First-principles data

compound & case & theory & remark & core-level O 1s binding-energy shift (relative to the same site in the perfect crystal) [eV] & core-level O 1s binding-energy shift (relative to the mean over O's sites in the perfect crystal) [eV] \\
\hline
monoclinic hafnium oxide & Y_Hf-Vac_O pair, charge +1, on the O site with 3 Hf at 2.04 to 2.14 Å, atom: O with 2 Hf at 1.99 to 2.09 Å and 1 Y at 2.24 Å, 2.2 Å from the defect & HSE06 ΔSCF on r2SCAN geometries & such values missed their lab check & 0.19 & -0.07 \\